Computed values

Compound & Case & Method & Remark & Energy of the transition state less that on the clean surface, both relative to the gas [eV] \\
\hline
surface reaction Ti(CH$_3$CH(CH$_3$)O)4(a) → Ti(CH$_3$CH(CH$_3$)O)3(a) + CH$_3$CH(CH$_3$)O(a) on Si-terminated C54-TiSi$_2$(111) with a preadsorbed H density of 13.2 nm⁻² & 1.82 nm² cell & r2SCAN+rVV10//rev-vdW-DF2 & the same calculation in rev-vdW-DF2 missed its lab check on clean surfaces' barriers; the layer has a lower arrangement that the search missed; the saddle has no imaginary mode on a rigid slab; the surface itself rearranges; the search may have missed a lower arrangement of the layer; may include a further rebuilding of the surface; it binds differently on the clean surface & 0.21 \\
reaction Ir(hfac)(CO)2* → Ir(CO)2* + hfac* on Ir(111) precovered with 11.2 Al per nm² & 1.61 nm² cell, hfac: hexafluoroacetylacetonate & RPBE//rev-vdW-DF2 & the surface itself rearranges; the search may have missed a lower arrangement of the layer; the saddle is mainly another motion than the bond's breaking; it binds differently on the clean surface; the clean surface's value is doubtful; further bonds break past the saddle & -4.17 \\
the reaction Sc(MeCp)3* → Sc(cyclo[C(CH2)CHCHCHCH])(MeCp)2* + H* on Al/Sc-terminated Al3Sc(111) precovered with 6.9 CH3 per nm² & 2.03 nm² cell & optB88-vdW//rev-vdW-DF2 & the same calculation in rev-vdW-DF2 missed its lab check on clean surfaces' barriers; the surface itself rearranges; the layer rearranges into a higher form than its reference, and a lower one may exist; it binds differently on the clean surface & 1.03 \\
reaction Rh(hfac)(CO)2* + O* → Rh(CF3C(O)CC(CF3)O)(CO)2* + OH* on Rh(211) precovered with 5.6 O per nm² & 1.78 nm² cell, hfac: hexafluoroacetylacetonate & r2SCAN+rVV10//rev-vdW-DF2 & the same calculation in rev-vdW-DF2 missed its lab check on clean surfaces' barriers; the slab's lower magnetic state isn't used; it binds differently on the clean surface; the clean surface's cell may differ in width & 2.60 \\
AlH(CH$_3$)$_2$* → Al(CH$_3$)$_2$* + H* on Br-precovered, Al-terminated Al$_3$Ti(110) (8.6 Br/nm²) & 1.4 nm² cell & RPBE//rev-vdW-DF2 & the layer has a lower arrangement that the search missed; the surface itself rearranges; counts from the reactant's rearranged layer; may include a further rebuilding of the surface; a lower path, on which other bonds change too, may exist; it binds differently on the clean surface & 0.81 \\
reaction Co(Me-amd)2* → Co(CH3NC(CH3)NCH2)(Me-amd)* + H* on Co/Si-terminated CoSi(100) precovered with 10.2 H per nm² & 1.56 nm² cell, Me-amd: N,N'-dimethylacetamidinate & r2SCAN+rVV10//rev-vdW-DF2 & the same calculation in rev-vdW-DF2 missed its lab check on clean surfaces' barriers; the barrier may be far too high, as the path may not begin at the reactant's lowest pose; the clean surface was searched harder than the layer; the slab's lower magnetic state isn't used; may be bound too weakly, as this method favours another spin; it binds differently on the clean surface & 2.92 \\
elementary step HCOOH* → CHOH* + O* on Ru(0001) precovered with 1.9 cyclopentadienyl groups per nm² & 1.59 nm² cell & r2SCAN+rVV10//rev-vdW-DF2 & the same calculation in rev-vdW-DF2 missed its lab check on clean surfaces' barriers; the clean surface's cell may differ in width & 0.24 \\
the reaction Al(CH3)3Br* → Al(CH3)3* + Br* on Al-terminated Al3Ta(110) precovered with 8.6 C per nm² & 1.4 nm² cell & optB88-vdW//rev-vdW-DF2 & the same calculation in rev-vdW-DF2 missed its lab check on clean surfaces' barriers; the layer has a lower arrangement that the search missed; the surface itself rearranges; counts from the reactant's rearranged layer; may include a further rebuilding of the surface; the clean surface's value is doubtful & -0.51 \\